First-principles data

Calculations on the ligand transfer F* + HCl → Cl* + HF, which hands Cl to the added Zn atom (originally bonded to 5 F) on ZnF2(110) with one added ZnF2 unit (1.65 nm² cell) with r²SCAN+rVV10 yield a Bader charge of the reacting F atom in the activated complex of -0.75 e, a Bader charge of the reacting H atom in the activated complex of 0.51 e and a Bader charge of the reacting Cl atom in the activated complex of -0.45 e.
With r²SCAN+rVV10, we obtain for the ligand transfer F* + SiBr4 → Br* + SiFBr3, which hands Br to a top Hf atom (originally bonded to 6 F) on glassy HfF4 (1.39 nm² surface cell) (remark: one site of one small amorphous model) a Bader charge of the reacting F atom in the activated complex of -0.85 e, a Bader charge of the reacting Hf atom in the activated complex of 2.83 e, a Bader charge of the reacting Si atom in the activated complex of 2.72 e and a Bader charge of the reacting Br atom in the activated complex of -0.54 e.